Task: estimate the r2SCAN result for TaWMo5P7 in P3m1, trigonal.
Answer: density of electronic states g(E) within roughly 0.4 eV on either side of the Fermi level 0.365 states/eV per atom

Q: What does PBE+D3(BJ) give for HfSnSSe3 in P3m1?
A: The unit-cell parameter a is 3.738 Å and the c-axis lattice parameter is 11.98 Å.

Task: estimate the PBEsol result for tantalum-site niobium (site 2 of 2) in Ta4VC5 in R-3m, rhombohedral (1 in 16) (remark: doubtful: the cells may differ in a second way, such as a distortion that only some of them made, so their differences needn't come from the stated change).
Answer: density of electronic states g(E) within roughly 0.4 eV on either side of the Fermi level 0.356 states/eV per atom

Task: estimate the r2SCAN result for an AlB2-type LuB2(11-20) slab (9.6 Å film) (remark: doubtful).
Answer: density of electronic states g(E) within roughly 0.2 eV on either side of the Fermi level 0.385 states/eV per atom

Q: What does r2SCAN give for a neutral oxygen vacancy in beta-cristobalite SiO2 in I-42d, tetragonal (24-atom cell)?
A: The average outward breathing displacement of the defect's nearest neighbours is -0.316 Å and the maximum displacement of a host atom from its unrelaxed position is 0.685 Å.

Q: What does PBE give for the (0001) surface of Ag3Cd in P63/mmc (4.7 Å film)?
A: The computed E_g is 0.00 eV.

Task: estimate the PBE result for the (11-20) surface of ScCuS2 in P3m1 (3.8 Å film).
Answer: mean nearest-neighbour (NN) spacing 2.303 Å, z_max − z_min of the slab's atomic positions 2.431 Å and shortest nearest-neighbor distance 2.253 Å

Q: What does LDA give for a free-standing 2D crystal of rhombohedral graphite (C) (2 layers)?
A: The energy of cleavage is 0.14 J m-2.

Q: What does PBEsol give for a monoclinic HfO2(010) slab in P2_1/c, monoclinic (5.2 Å film)?
A: The valence band maximum below the vacuum level is 3.89 eV.

Q: What does optB88-vdW give for a sheet of InGaSe2 in P63mc (3 layers) (remark: doubtful)?
A: The valence band maximum below the vacuum level is 5.41 eV.

Task: estimate the LDA result for titanium-site vanadium (site 2 of 2) in ordered Hf0.25Ti0.75O2 in C222, orthorhombic (1 in 9).
Answer: unit-cell parameter a 5.357 Å, unit cell dimension b 9.723 Å, c-axis lattice parameter 5.365 Å, avg. dopant–NN distance (6 neighbors) 1.909 Å and relative change in mean atomic volume -0.514 %

Task: estimate the PBEsol result for Sc2AlGaO6 in R3.
Answer: computed E_g 4.79 eV

Q: What does PBEsol+D3(BJ) give for the (11-20) surface of CuPt-ordered InGaP2 in R3m (8.1 Å film)?
A: The valence band maximum below the vacuum level is 5.35 eV.

Q: What does MACE-MPA-0 (machine-learned potential) give for MnFe2Ni9 in P-3m1, trigonal?
A: The compression modulus is 205 GPa.

Task: estimate the PBE result for ordered Ga0.6Al0.4P in R3m, rhombohedral.
Answer: unit-cell parameter a 3.895 Å, c-axis lattice parameter 47.68 Å, crystallographic density D_x 3.324 g/cm^3, mean nearest-neighbour (NN) spacing 2.383 Å and shortest nearest-neighbor distance 2.382 Å

Q: What does r2SCAN give for an ordered Hf0.5Ti0.5Si(010) slab in Pmc2_1, orthorhombic (15.3 Å film)?
A: The E_vac − E_F is 3.96 eV.

Task: estimate the PBEsol result for a substitutional titanium atom in alpha-Zr (1 in 36).
Answer: density of electronic states g(E) within roughly 0.4 eV on either side of the Fermi level 1.181 states/eV per atom

Task: estimate the WC result for a gamma′-TaCo3(111) slab (4.1 Å film) (remark: doubtful: it includes the strain energy of another functional's geometry).
Answer: surface energy γ 2.96 J m-2

Task: estimate the HSE06 result for the (010) surface of CdHgZnTe3 in Imm2 (9.0 Å film).
Answer: computed E_g 1.91 eV

Task: estimate the PET-OMat-S (machine-learned potential) result for Na3LiBr2Cl2 in Cmm2.
Answer: VRH shear modulus G 3.59 GPa, Young's modulus E in the Hill approximation 10.03 GPa, ω_max(Γ) of the simulation cell 291.6 cm-1, mixing enthalpy with respect to P-43m Na3LiBr4 and P-43m Na3LiCl4 2.778 meV per atom, ν (Hill average) 0.399 and v_L (polycrystal) 3.189 km/s

Task: estimate the vdW-DF-C09 result for β-MoSi2 in P6_222, hexagonal (remark: doubtful: the gap is so narrow that the bands may be crossed or inverted).
Answer: computed smallest direct gap 0.510 eV

Q: What does r2SCAN give for Mg2Hg in Pnma, orthorhombic?
A: The density of electronic states g(E) within roughly 0.4 eV on either side of the Fermi level is 0.320 states/eV per atom.

Task: estimate the LDA result for ordered Zr0.5Ti0.5Ni4As2 in Cmmm, orthorhombic.
Answer: density of electronic states g(E) within roughly 0.4 eV on either side of the Fermi level 0.758 states/eV per atom

Task: estimate the PET-OMat-S (machine-learned potential) result for ordered Al0.5In0.5B3P2Sb2 in Cm, monoclinic.
Answer: heat of formation 0.18 eV atom⁻¹

Task: estimate the PBEsol result for the (001) surface of CsBSe3 in P21/c (11.8 Å film).
Answer: mean nearest-neighbour (NN) spacing 2.339 Å, z_max − z_min of the slab's atomic positions 12.57 Å and shortest nearest-neighbor distance 1.879 Å

Task: estimate the PBEsol result for a neutral Co vacancy in 2H-BaCoO3 in P63/mmc (30-atom cell, from the pure elements).
Answer: defect formation energy 5.10 eV

Task: estimate the PBE result for a (010) thin film of Ta2O5 (about 13 Å thick).
Answer: unit-cell parameter a 3.871 Å, unit cell dimension b 3.891 Å, mean nearest-neighbour (NN) spacing 1.943 Å and thickness t measured between outermost atomic centres 11.11 Å

Q: What does HSE06 give for a sheet of MoW2S3Te3 (remark: doubtful)?
A: The valence band maximum below the vacuum level is 6.14 eV.

Q: What does r2SCAN give for an InGaAsBi(11-20) slab in R3m, rhombohedral (6.6 Å film)?
A: The valence band maximum below the vacuum level is 4.67 eV.

Q: What does r2SCAN give for tin-site bismuth in SnGe2O6 in C2, monoclinic (1 in 4)?
A: The unit-cell parameter a is 9.289 Å, the unit cell dimension b is 4.926 Å, the c-axis lattice parameter is 5.863 Å, the avg. dopant–NN distance (4 neighbors) is 2.109 Å and the relative change in mean atomic volume is 1.329 %.

Task: estimate the PBE result for neutral hydrogen at an interstitial site in PbSiGe2 in R3m, rhombohedral (28-atom cell, from the pure elements).
Answer: defect formation energy 0.83 eV

Task: estimate the r2SCAN result for the (10-10) surface of Ta2NbP3 in P-62m (9.9 Å film).
Answer: E_vac − E_F 4.29 eV